Calculated properties

amorphous In-Zn oxide (In:Zn = 5:1), In atom (bonded to 5 O; to 4 O without the defect; 2.99 Å from the defect) at interstitial H (charge -1; as a hydroxyl; nearest metals In at 2.6 Å, In at 2.7 Å, In at 2.7 Å, In at 3.0 Å and In at 3.1 Å) | HSE06 on r²SCAN geometries (remark: such values missed their lab check, which had only other elements; a learned potential made the glass; it may ionize in a larger cell; metals trap two of the electrons, and in HSE06 such forms are almost never as stable as charge +1; includes a lasting rearrangement of the glass) | ¹¹⁵In C_Q -331 MHz
amorphous oxide of In and Ga in the atomic ratio 2:1, In atom (bonded to 5 O at 2.11 to 2.28 Å), pristine, quenched model 4 | HSE06 on r²SCAN geometries (remark: such values missed their lab check, which had only other elements; a learned potential made the glass) | ¹¹⁵In C_Q 213 MHz